Stillinger-Weber (force field) run on Zn3HgSTe3 (P3m1) finished: softest optical mode frequency at q = 0 (negative if unstable) = 35.84 cm^-1
MACE-MPA-0 (machine-learned potential) run on ordered CoGe₀.₂₅Si₀.₇₅ (R3, #146), +1.5% uniaxial deformation along [0001], cell otherwise fixed finished: softest optical mode frequency at q = 0 (negative if unstable) = 153.0 cm^-1
GGA-PBE run on Sc4AlGaN6 (C2/m) finished: softest optical mode frequency at q = 0 (negative if unstable) = 121.0 cm^-1
GGA-PBEsol run on SrPbF₄ (P4/mmm, #123) finished: softest optical mode frequency at q = 0 (negative if unstable) = 78.38 cm^-1, relative permittivity ε_r (electronic contribution, averaged over directions) = 2.827, polarization-averaged long-wavelength refractive index = 1.681, double refraction (n_e − n_o) = -0.030